Formula	Case	Method	Remark	²⁹Si isotropic hyperfine coupling constant [MHz]	²⁹Si dipolar hyperfine coupling T (A∥ = a_iso + 2T) [MHz]
4H-SiC	complex of a sulfur dopant on a carbon site and a vanadium dopant on a silicon site, 4H polytype, charge 0, spin 3/2, on the quasi-cubic site of C and the quasi-cubic site of Si, about Cs symmetry, nucleus: Si with 4 C at 1.81 to 1.91 Å, 3.2 Å from the atom with the most spin, mean of 2 alike	r2SCAN on HSE06 geometries	the isotropic part lacks core polarization	-20.4	-0.52